Simulation summary

| Crystal | Case | Method | Remark | Result |
|---|---|---|---|---|
| c-C(C)CCHCHCHCH/Ru(10$\bar{1}$5) | - | rev-vdW-DF2 | this method missed its lab check | formation energy ΔE$_f$ with respect to gaseous CH$_4$ and H$_2$ 5.57 eV |
| isolated neutral Ge–Au diatomic system | collision: head-on, energy: CM frame, electronic state: lowest found | scalar-relativistic ωB97M-V | not checked against measurements | apsis of the collision at 1000 eV 0.678 Å; apsis of the collision at 3000 eV 0.501 Å |